Calculated properties

According to PBE+D3, a (110)-oriented rock-salt lithium chloride surface [No. 225] (10.7 Å film) has a conduction band minimum below the vacuum level of 1.6 eV.
According to PBE, a (112̄0)-oriented B2 N1 P1 surface [No. 156] (5.8 Å film) has a conduction band minimum below the vacuum level of 4.4 eV.